DFT results

Q: What does DFT-PBEsol give for Ca2AgPtIn4 (space group Amm2)?
A: The ΔEf is -0.55 eV atom⁻¹.

Task: estimate the hybrid DFT (HSE06) result for ScIrFeGa (space group F-43m).
Answer: net magnetization 0.62 μB/atom

Task: estimate the hybrid DFT (HSE06) result for Y6Sb3Te2Se (space group C2/m).
Answer: calculated energy gap 0.00 eV

Task: estimate the HSEsol result for In2PdNi (space group P4/mmm).
Answer: mean atomic volume 15.9 Å^3/atom

Task: estimate the r2SCAN+SOC result for Mo4Si2CN (space group P-3m1).
Answer: electronic DOS in a window of about ±0.2 eV centered on the Fermi energy 0.795 states/eV per atom

Task: estimate the MACE-MPA-0 (machine-learned potential) result for SrPbCu4O4 (space group I-4m2).
Answer: mean atomic volume 15.4 Å^3/atom

Task: estimate the HSEsol result for CaFe2Si2 (space group Fmmm).
Answer: net magnetization 1.02 μB/atom

Task: estimate the DFT-PBEsol result for NiAs-type ScTe (space group P6_3/mmc) (+3% uniaxial strain along [11-20]).
Answer: electronic DOS in a window of about ±0.2 eV centered on the Fermi energy 0.811 states/eV per atom, E_strain 4.662 meV atom⁻¹ and uniaxial stress σ (positive in tension) 1.910 GPa

When CaSnO3 (Pnma) is measured, the static permittivity is 14 (perovskite, ceramic, 293 K, at 1 MHz).
Q: What does DFT-PBEsol give for CaSnO3 (space group Pnma)?
A: The static εr is 18.6.

Task: estimate the hybrid DFT (HSE06) result for TaFeNiAl (space group I-4m2).
Answer: net magnetization 0.50 μB/atom

Task: estimate the hybrid DFT (HSE06) result for WRu2Ni (space group I4/mmm).
Answer: ΔEf 0.09 eV atom⁻¹

Q: What does MACE-MPA-0 (machine-learned potential) give for YZr3 (space group Pmm2)?
A: The lowest Γ-point phonon frequency excluding acoustic modes (imaginary reported as negative) is 68.92 cm-1.

Q: What does DFT (LDA) give for ordered CdS0.75Se0.25 (space group Cm) (remark: doubtful: it includes the strain energy of another functional's geometry)?
A: The ΔEf is -0.62 eV atom⁻¹.

Task: estimate the PET-MAD-S 1.6 (machine-learned potential) result for InAl2NP2 (space group Imm2).
Answer: G_Hill 52.89 GPa, polycrystalline Young's modulus (Hill) 134.3 GPa, VRH Poisson's ratio 0.270, estimated Vickers hardness (empirical correlation) 7.986 GPa, polycrystalline longitudinal elastic wave velocity vl 6.729 km/s and transverse elastic wave velocity in the polycrystal 3.778 km/s

Experimentally, ZnTiO3 (R-3) has a formation enthalpy of -309.1 kcal/mol (298 K).
Q: What does WC give for LiNbO3-type ZnTiO3 (space group R3c) (remark: doubtful: it includes the strain energy of another functional's geometry)?
A: The ΔEf is -2.42 eV atom⁻¹.

Q: What does PBEsol+D3(BJ) give for ordered KBaAs0.75P0.25 (space group P-43m)?
A: The directionally averaged hole effective mass (harmonic mean) is 1.187 m_e.

Task: estimate the DFT (r2SCAN) result for ordered In0.5Ga0.5Bi (space group P3m1).
Answer: ΔEf -0.03 eV atom⁻¹

Task: estimate the DD-PBE0 result for KRbSiF2Cl4 (space group Cm).
Answer: calculated energy gap 8.25 eV

Q: What does r2SCAN+rVV10 give for Sc3FeO (space group Pm-3m)?
A: The electronic DOS in a window of about ±0.2 eV centered on the Fermi energy is 0.939 states/eV per atom, the spin polarization near EF is 41.10 % and the maximum spin magnetic moment on a single atom is 2.865 Bohr magnetons.

Q: What does hybrid DFT (HSE06) give for LiGaTe2 (space group R-3m)?
A: The single-crystal elastic constant C44 is 14.08 GPa.

Task: estimate the DFT (LDA) result for Mg3CdS3Se (space group Cm).
Answer: ΔEf -1.18 eV atom⁻¹

Q: What does DFT (LDA) give for FeRh2In (space group P4/mmm) (at 9 GPa)?
A: The electronic DOS in a window of about ±0.2 eV centered on the Fermi energy is 0.978 states/eV per atom, the mean magnitude of the group velocity on the Fermi surface is 2.081 10⁵ m/s, the spin polarization near EF is -73.97 % and the maximum spin magnetic moment on a single atom is 3.006 Bohr magnetons.

Task: estimate the DFT-PBEsol result for Ti2CoRuPt2Al2 (space group C222).
Answer: net magnetization 0.08 μB/atom

Task: estimate the SevenNet-0 (machine-learned potential) result for Al3N2P (space group P3m1) (+4.5% shear strain between [0001] and [11-20]).
Answer: E_strain 3.944 meV atom⁻¹ and shear stress σs 2.121 GPa

Q: What does PET-MAD-S 1.6 (machine-learned potential) give for SrPtAs (space group P6_3/mmc)?
A: The mean atomic volume is 23.9 Å^3/atom.

Task: estimate the DFT (r2SCAN) result for HfZrCN (space group P-6m2).
Answer: mean atomic volume 12.3 Å^3/atom

Task: estimate the r2SCAN+D3(BJ) result for LiLaTe2 (space group R-3m).
Answer: calculated minimum direct energy gap 2.309 eV

Q: What does DFT-PBEsol give for YLu5WO12 (space group P1)?
A: The lowest Γ-point phonon frequency excluding acoustic modes (imaginary reported as negative) is 77.46 cm-1, the mean electronic dielectric constant ε∞ is 4.786 and the mean long-wavelength refractive index is 2.188.

Q: What does DFT-PBEsol give for BaBi2Al2O7 (space group R32)?
A: The mean electronic dielectric constant ε∞ is 3.661, the mean long-wavelength refractive index is 1.913 and the birefringence n∥ − n⊥ relative to the optic axis is -0.134.

Task: estimate the SevenNet-0 (machine-learned potential) result for TaAuZn4 (space group P6/mmm).
Answer: mean atomic volume 15.5 Å^3/atom

Task: estimate the DD-PBE0 result for Cd3Zn4Se7 (space group R3).
Answer: calculated energy gap 1.88 eV

Q: What does PBE0 give for PdAg2F6 (space group P-31m)?
A: The calculated energy gap is 3.00 eV.